Simulation summary

Calculations on tetragonal Ca2Pd12Cd2BN (space group No. 115) with DFT-r2SCAN yield a bulk modulus of 143 GPa.
Calculations on tetragonal Ag2ZnTiSe4 (space group No. 121) (temperature: 600, bands: hse06, carriers: holes, doping: 19) with phonons at Γ and the response to a field (r²SCAN) yield a static permittivity, as AMSET was given it of 12.5 and a polar phonon's effective energy of 21 meV.